Calculated properties

Compound & Case & Functional & Remark & Result \\
\hline
conversion of HF + Si(OH)3(OIn(OH)2(H2O)) to Si(OH)4 + InF(OH)2(H2O) in water & 1 M undissociated species in pure water, implicit solvent only & ωB97M-V/SMD//B3LYP-D4 & checked against only a few measurements; the continuum hydrates HF too weakly & reaction Gibbs energy ΔrG at 25 °C -30.1 kJ mol⁻¹; reaction electronic energy -13.4 kJ mol⁻¹ \\
the aqueous reaction Si(CH3)3(OSi(OH)3) + H3PO4 → Si(CH3)3(OP(O)(OH)2) + Si(OH)4 & undissociated molecules at 1 mol/L in pure water, no explicit solvent & ωB97M-V/C-PCM//B3LYP-D4 & checked against only a few measurements & reaction Gibbs energy ΔrG at 25 °C -1.3 kJ mol⁻¹ \\
conversion of HCl + Zr(OH)3(NHZr(OH)3) to Zr(OH)3(NH2) + ZrCl(OH)3 in water & 1 M undissociated species in pure water, implicit solvent only & DLPNO-CCSD(T)/CBS//B3LYP-D4 plus ωB97M-V/SMD solvation & checked against only a few measurements & reaction Gibbs energy ΔrG at 25 °C -119.9 kJ mol⁻¹ \\
conversion of HCl + Sn(OH)3(OIn(OH)2(H2O)) to InCl(OH)2(H2O) + Sn(OH)4 in water & 1 M undissociated species in pure water, implicit solvent only & LC-ωPBE-D3(BJ)/SMD//B3LYP-D4 & checked against only a few measurements & reaction Gibbs energy ΔrG at 25 °C -87.7 kJ mol⁻¹ \\
transformation of H2O plus GeF(OH)2(SiH3) into GeF(OH)3 plus SiH4 under aqueous conditions & 1 M undissociated species in pure water, implicit solvent only & LC-ωPBE-D3(BJ)/SMD//B3LYP-D4 & checked against only a few measurements & reaction Gibbs energy ΔrG at 25 °C -16.9 kJ mol⁻¹ \\
reaction of SiF2(NHSiH3)2 with H3PO4 in aqueous solution to form SiH3(NH2) and SiF2(NHSiH3)(OP(O)(OH)2) & 1 M undissociated species in pure water, implicit solvent only & ωB97M-V/SMD//B3LYP-D4 & checked against only a few measurements & reaction Gibbs energy ΔrG at 25 °C -17.7 kJ mol⁻¹; reaction electronic energy -20.7 kJ mol⁻¹ \\
conversion of HF + Mo(O)2(OH)(OMo(O)2(OH)) to Mo(O)2F(OH) + Mo(O)2(OH)2 in water & 1 M undissociated species in pure water, implicit solvent only & LC-ωPBE-D3(BJ)/SMD//B3LYP-D4 & checked against only a few measurements; the continuum hydrates HF too weakly & reaction Gibbs energy ΔrG at 25 °C -12.6 kJ mol⁻¹ \\
transformation of H2O plus SiCl2(OH)2 into HCl plus SiCl(OH)3 under aqueous conditions & 1 M undissociated species in pure water, implicit solvent only & PBE0-D3(BJ)/SMD//B3LYP-D4 & checked against only a few measurements & reaction Gibbs energy ΔrG at 25 °C -12.1 kJ mol⁻¹ \\
the aqueous reaction HCl + Ge(OH)2(GeH3)2 → GeH4 + GeCl(OH)2(GeH3) & undissociated molecules at 1 mol/L in pure water, no explicit solvent & ωB97M-V/C-PCM//B3LYP-D4 & checked against only a few measurements & reaction Gibbs energy ΔrG at 25 °C -59.6 kJ mol⁻¹ \\
aqueous reaction CH3C(O)OOH + H16OSi10 (SMILES O[SiH]1[SiH]2[SiH2][SiH]3[SiH2][SiH]([SiH2]2)[SiH2][SiH]1[SiH2]3) → CH3COOH + H16O2Si10 (SMILES O[SiH]1O[SiH]2[SiH2][SiH]3[SiH2][SiH]([SiH2]2)[SiH2][SiH]1[SiH2]3) & 1 M undissociated species in pure water, implicit solvent only & ωB97M-V/C-PCM//B3LYP-D4 & checked against only a few measurements & reaction Gibbs energy ΔrG at 25 °C -502.8 kJ mol⁻¹ \\
transformation of NH3 plus Si(OH)3(NHSiH3) into SiH3(NH2) plus Si(OH)3(NH2) under aqueous conditions & 1 M undissociated species in pure water, implicit solvent only & r²SCAN-D4/SMD//B3LYP-D4 & checked against only a few measurements & reaction Gibbs energy ΔrG at 25 °C 6.8 kJ mol⁻¹ \\
transformation of HF plus SiF(OH)3 into H2O plus SiF2(OH)2 under aqueous conditions & 1 M undissociated species in pure water, implicit solvent only & PBE0-D3(BJ)/SMD//B3LYP-D4 & checked against only a few measurements; the continuum hydrates HF too weakly & reaction Gibbs energy ΔrG at 25 °C -27.6 kJ mol⁻¹ \\
the aqueous reaction HF + Si(OH)3(GeH3) → SiF(OH)3 + GeH4 & undissociated molecules at 1 mol/L in pure water, no explicit solvent & ωB97M-V/C-PCM//B3LYP-D4 & checked against only a few measurements & reaction Gibbs energy ΔrG at 25 °C -147.5 kJ mol⁻¹ \\
transformation of HCl plus Ge(OH)4 into H2O plus GeCl(OH)3 under aqueous conditions & 1 M undissociated species in pure water, implicit solvent only & r²SCAN-D4/SMD//B3LYP-D4 & checked against only a few measurements & reaction Gibbs energy ΔrG at 25 °C -27.3 kJ mol⁻¹ \\
transformation of HF plus GeH(OH)2(SiH3) into GeHF(OH)2 plus SiH4 under aqueous conditions & 1 M undissociated species in pure water, implicit solvent only & PBE0-D3(BJ)/SMD//B3LYP-D4 & checked against only a few measurements; the continuum hydrates HF too weakly & reaction Gibbs energy ΔrG at 25 °C -55.2 kJ mol⁻¹ \\
aqueous transformation of the reactants H2O2 and Zn(OH)(OGa(OH)2(H2O))(H2O)2 into the products Ga(OH)2(OOH)(H2O) and Zn(OH)2(H2O)2 & 1 M undissociated species in pure water, implicit solvent only & LC-ωPBE-D3(BJ)/SMD//B3LYP-D4 & checked against only a few measurements & reaction Gibbs energy ΔrG at 25 °C 79.7 kJ mol⁻¹ \\
aqueous reaction HOOCCOOH + Zn(OH)(OSn(OH)3)(H2O)2 → Sn(OH)3(OC(O)(C(O)(OH))) + Zn(OH)2(H2O)2 & 1 M undissociated species in pure water, implicit solvent only & r²SCAN-D4/SMD//B3LYP-D4 & checked against only a few measurements & reaction Gibbs energy ΔrG at 25 °C -0.9 kJ mol⁻¹ \\
the aqueous reaction H2O2 + [Al(OH)3(NH2)]⁻ → NH3 + [Al(OH)3(OOH)]⁻ & undissociated molecules at 1 mol/L in pure water, no explicit solvent & r²SCAN-D4/SMD//B3LYP-D4 & checked against only a few measurements & reaction Gibbs energy ΔrG at 25 °C -73.4 kJ mol⁻¹ \\
transformation of H2O plus S(GeH3)(GeH2OH) into GeH2(OH)2 plus SH(GeH3) under aqueous conditions & 1 M undissociated species in pure water, implicit solvent only & PBE0-D3(BJ)/SMD//B3LYP-D4 & checked against only a few measurements & reaction Gibbs energy ΔrG at 25 °C 15.7 kJ mol⁻¹ \\
reaction of H3PO4 with Si(OSiH3)3(NHSiH3) in aqueous solution to form SiH3(NH2) and Si(OSiH3)3(OP(O)(OH)2) & 1 M undissociated species in pure water, implicit solvent only & PBE0-D3(BJ)/SMD//B3LYP-D4 & checked against only a few measurements & reaction Gibbs energy ΔrG at 25 °C -24.5 kJ mol⁻¹ \\
the aqueous reaction H2O + Si(OH)3(SiH2OH) → SiH3(OH) + Si(OH)4 & undissociated molecules at 1 mol/L in pure water, no explicit solvent & r²SCAN-D4/SMD//B3LYP-D4 & checked against only a few measurements & reaction Gibbs energy ΔrG at 25 °C -134.3 kJ mol⁻¹ \\
solution-phase reaction H3PO4 + Zr(OH)3(OHf(OH)3) = P(O)(OH)2(OHf(OH)3) + Zr(OH)4 (forward direction, solvent: water) & 1 M undissociated species in pure water, implicit solvent only & r²SCAN-D4/SMD//B3LYP-D4 & checked against only a few measurements & reaction Gibbs energy ΔrG at 25 °C -18.8 kJ mol⁻¹ \\
reaction H3PO4 + Si(OH)3(OSi(OH)3) → Si(OH)3(OP(O)(OH)2) + Si(OH)4 in aqueous solution & 1 M undissociated species in pure water, implicit solvent only & PBE0-D3(BJ)/SMD//B3LYP-D4 & checked against only a few measurements & reaction Gibbs energy ΔrG at 25 °C 7.2 kJ mol⁻¹ \\
transformation of CH3C(O)OOH plus Si2H6 into CH3COOH plus SiH3(OSiH3) under aqueous conditions & 1 M undissociated species in pure water, implicit solvent only & r²SCAN-D4/SMD//B3LYP-D4 & checked against only a few measurements & reaction Gibbs energy ΔrG at 25 °C -483.1 kJ mol⁻¹ \\